The (010) surface of Cd2MnS3 in Imm2 (6.0 Å film) was studied in DFT-PBEsol, where its ionisation energy equals 4.9 eV. A two-dimensional (2D) nanosheet of SnGeS2Se2 in Pm (2 ML) was studied in PBE0@PBE (remark: doubtful), where its ionisation energy equals 6.5 eV.